Simulation summary

GaCo<sub>8</sub>Mn<sub>4</sub>Si<sub>3</sub> (R-3m, no. 166) by r2SCAN meta-GGA => average QTAIM charge of Mn 0.60 e, average QTAIM charge of Co -0.38 e, average QTAIM charge of Ga 0.22 e, average QTAIM charge of Si 0.15 e
Rh<sub>3</sub>MnCa<sub>2</sub>As<sub>4</sub> (P-4m2, no. 115) by r2SCAN meta-GGA => average QTAIM charge of Ca 1.43 e, average QTAIM charge of Mn 0.76 e, average QTAIM charge of Rh -0.57 e, average QTAIM charge of As -0.48 e
β-CoSO<sub>4</sub> by r²SCAN+U => average QTAIM charge of Co 1.52 e, average QTAIM charge of S 4.10 e, average QTAIM charge of O -1.41 e
CrSr<sub>2</sub>F<sub>6</sub> (P4<sub>2</sub>/mnm, no. 136) by r²SCAN+U => average QTAIM charge of Sr 1.72 e, average QTAIM charge of Cr 1.62 e, average QTAIM charge of F -0.84 e